Q: What does r²SCAN with HSE06 band edges give for crystalline Ta3MoC4 on amorphous Al2O3 with 7 O/nm² between them (remark: a learned potential made the glass; doubtful)?
A: The Schottky barrier height for holes is 3.963 eV.

Task: estimate the r²SCAN with HSE06 band edges result for a Sb3Pt electrode on HfO2 (remark: a learned potential made the glass; doubtful).
Answer: Schottky barrier height for holes 3.069 eV

Task: estimate the r²SCAN with hybrid band edges result for Y0.8Ga0.2O0.91N0.39/4H-SiC (remark: a learned potential made the glass).
Answer: valence band offset (barrier for holes) 0.821 eV

Task: estimate the r²SCAN with HSE06 band edges result for a crystalline WN electrode on HfO2, with 2 interfacial O atoms per nm² (remark: a learned potential made the glass; doubtful).
Answer: Schottky barrier height for holes 3.782 eV

Q: What does r²SCAN with HSE06 band edges give for a Sc3Be electrode on SiO2 (remark: a learned potential made the glass; doubtful)?
A: The Schottky barrier height for holes is 5.798 eV.

Task: estimate the r²SCAN with HSE06 band edges result for a Pt3La electrode on ZrO2 (remark: a learned potential made the glass; doubtful).
Answer: Schottky barrier height for holes 3.677 eV

Task: estimate the r²SCAN with HSE06 band edges result for a largely disordered Ni3Hf electrode on HfO2 (remark: a learned potential made the glass; doubtful).
Answer: Schottky barrier height for holes 4.11 eV

Task: estimate the r²SCAN with hybrid band edges result for Y0.6Si0.4O1.24N0.31/4H-SiC (remark: a learned potential made the glass).
Answer: valence band offset (barrier for holes) 1.353 eV